With r²SCAN, we obtain for a Zn atom (bonded to 4 O at 1.94 to 2.12 Å) in amorphous 2:2:1 indium-gallium-zinc oxide (non-defective cell, melt-quench realization 2) (remark: such values missed their lab check; a learned potential made the glass) a ⁶⁷Zn quadrupole coupling C_Q (eQV_zz/h) of -17.6 MHz and a quadrupolar asymmetry parameter ηQ of 0.55.
With B2GP-PLYP-D3(BJ)//ωB97X-D3(BJ), we obtain for the gas-phase dissociative electron attachment e⁻ + Ta(NtBu)(OH)3 → Ta(NtBu)(OH)2 + OH⁻ (remark: not checked against measurements) a thermodynamic threshold (T = 0 K) of 3.72 eV.
With r²SCAN, we obtain for an intact O2 molecule in the interstitial space of amorphous In–Ga–Zn oxide (In/Ga/Zn = 10/1/1) (charge -2, as a peroxide ion, with O bonded to In at 2.21 Å, In at 2.24 Å, In at 2.57 Å, and O bonded to Ga at 2.02 Å, In at 2.43 Å, In at 2.53 Å) (remark: a learned potential made the glass) a r(O–O) of 1.487 Å, a highest harmonic vibrational frequency of the defect atoms (host fixed) of 896 cm⁻¹ and a mean Bader atomic charge QB of the specified O atoms of -0.73 e.
With r2SCAN on HSE06 geometries, we obtain for a Cu atom occupying a Hf lattice site in HfZrO4 (Pc) (polar orthorhombic phase, Hf and Zr in alternate (001) planes, charge -1, spin 1, about C1 symmetry, nucleus: Cu with 5 O at 1.93 to 2.09 Å, part of the defect and with the most spin) an integrated spin magnetization in the atom's Voronoi volume of 0.962 electrons.
Calculations on a S atom occupying an O lattice site in ZnInGaO4 (R3m) (substitutional 3a site bonded to 1 Ga and 3 Zn, mean bond length at the site 1.98 Å, chemical-potential limit that minimises the formation energy, μ_S − μ_S(elemental) = -0.54 eV, μ_O − μ_O(elemental) = -1.85 eV) with r2SCAN with HSE06 band edges (remark: an unsure finite-size correction; not checked against measurements) yield an E_form at the VBM (q = +5) of -2.95 eV, an E_form at the VBM (q = +4) of -2.09 eV and an E_form at the VBM (q = +3) of -0.95 eV.
Calculations on the dissociative attachment of a free electron to ScCl2(SH) (gas phase, products ScCl(SH)⁻ and Cl) with CCSD(T)//ωB97X-D3(BJ) (remark: not checked against measurements) yield a thermodynamic threshold (T = 0 K) of 3.71 eV.
Calculations on the surface reaction Ir(CH2CHCH)(CO)3_ads → Ir(CO)3_ads + CH2CHCH_ads at the Al/Ir-terminated (110) surface of IrAl with harmonic transition-state theory on RPBE//rev-vdW-DF2 yield a 200 °C forward rate constant, log10(k/s⁻¹) of 7.6, a 300 °C forward rate constant, log10(k/s⁻¹) of 8.3, a 400 °C forward rate constant, log10(k/s⁻¹) of 8.8 and a common logarithm of the rate constant of the back reaction in s⁻¹ per site, at 300 °C and unit coverages of 3.7.
With PBEsol on r2SCAN geometries, we obtain for the model's only O atom bonded to three Zr and one W in the orthorhombic Hf0.5Zr0.5O2 in a stack of metal–insulator–metal stack of o-Hf0.5Zr0.5O2 with W(001) as both electrodes (remark: atoms' shifts narrowly missed their lab check; one small model of the interface; the shift's zero is unsure by a few tenths of an eV) an initial-state O 1s binding-energy shift (relative to the mean line 3 to 5.5 Å from the metal in the orthorhombic Hf0.5Zr0.5O2) of 0.45 eV.
Calculations on the reaction Si-O + H2O → Si-OH + H-O of one molecule with one Si-O bond in amorphous-phase Al2SiO5 (at one 1.66 Å bond picked as typical, with the attacked Si bonded to 4 O, and the leaving O to 1 Si and 2 Al at angles of 106° and 116° to the bond, in the product) with r2SCAN+rVV10 (remark: a learned potential made the glass; other bonds change too; the attacked bond doesn't fully break) yield a Bader charge on Si at the site of attack of 3.24 e, a Bader effective charge of the departing O atom of -1.52 e, a QTAIM charge of the molecule's O atom of -1.48 e and a Bader charge q(H) of the transferred atom of 0.67 e.
Calculations on pyrrole adsorbed on amorphous SiO2 with 4.1 OH per 100 Å² of surface (in-plane cell area 1.45 nm²) with r2SCAN+rVV10 (remark: not checked against measurements; one patch of a glass that a learned potential made; the reference surface relaxed to a lower form; the slab has a lower form) yield a molecular adsorption energy (negative if bound) of -0.90 eV.
With r2SCAN + T-matrix, we obtain for a B atom occupying a N lattice site in GaN (+4 charge state, B relaxes to an interstitial-like position next to the vacated site) (remark: not checked against measurements; the defect's scattering is probably a little low; a weak resonance can come from the cell's size; rough, as a distortion around the defect is nearly unstable) a frequency of resonant phonon scattering of 2.1 THz.
Calculations on the gas-phase dissociative electron attachment e⁻ + GeCl(NMe2) → Ge(NMe2) + Cl⁻ with ωB97M-V//ωB97X-D3(BJ) (remark: not checked against measurements) yield a thermodynamic threshold (T = 0 K) of 0.63 eV.